Calculated properties

ωB97X-D3(BJ) run on gaseous MoOCl(NMe2)⁻, doublet, anion of: chloro(dimethylamido)oxomolybdenum finished: zero-point vibrational energy = 2.307 eV
ωB97X-D3(BJ) run on gaseous GeMe2(OMe), name: methoxodimethylgermanium finished: zero-point vibrational energy = 3.127 eV
ωB97X-D3(BJ) run on gaseous GeClBr3⁻, doublet, anion of: tribromochlorogermane finished: zero-point vibrational energy = 0.088 eV, lowest harmonic vibrational wavenumber = 34 cm^-1, highest harmonic vibrational frequency = 368 cm^-1
ωB97X-D3(BJ) run on gaseous RuH(CO)4⁻, singlet, anion of: tetracarbonylhydridoruthenium finished: zero-point vibrational energy = 1.084 eV
ωB97X-D3(BJ) run on gaseous GeMe2(CF3)⁺, singlet, cation of: dimethyl(trifluoromethyl)germanium finished: zero-point vibrational energy = 2.367 eV
ωB97X-D3(BJ) run on gaseous Mo(NtBu)2(NMe2)⁻, singlet, anion of: bis(tert-butylimido)(dimethylamido)molybdenum finished: zero-point vibrational energy = 9.094 eV
ωB97X-D3(BJ) run on gaseous AlMe2(OEt), name: ethoxodimethylaluminium finished: zero-point vibrational energy = 3.874 eV
ωB97X-D3(BJ) run on gaseous Fe(CO)4(PH3), name: tetracarbonyl(phosphine)iron finished: zero-point vibrational energy = 1.731 eV
ωB97X-D3(BJ) run on gaseous Au(N2), name: (dinitrogen)gold finished: zero-point vibrational energy = 0.161 eV
ωB97X-D3(BJ) run on gaseous SnCl(NH2)3, name: triamidochlorotin finished: zero-point vibrational energy = 2.121 eV
ωB97X-D3(BJ) run on gaseous Cd(OH)⁻, singlet, anion of: hydroxocadmium finished: zero-point vibrational energy = 0.288 eV
ωB97X-D3(BJ) run on gaseous SbH2(OiPr), name: dihydrido(isopropoxo)antimony finished: zero-point vibrational energy = 3.066 eV
ωB97X-D3(BJ) run on gaseous SbCl2I⁺, doublet, cation of: dichloroiodoantimony finished: zero-point vibrational energy = 0.082 eV
ωB97X-D3(BJ) run on gaseous WH2F⁻, quintet, anion of: fluorodihydridotungsten finished: zero-point vibrational energy = 0.314 eV
ωB97X-D3(BJ) run on gaseous SnMe3(NCO), name: (isocyanato)trimethyltin finished: zero-point vibrational energy = 3.320 eV
ωB97X-D3(BJ) run on gaseous AlH2(NMe2)⁻, doublet, anion of: (dimethylamido)dihydridoaluminium (remark: the ion is at best metastable) finished: zero-point vibrational energy = 2.539 eV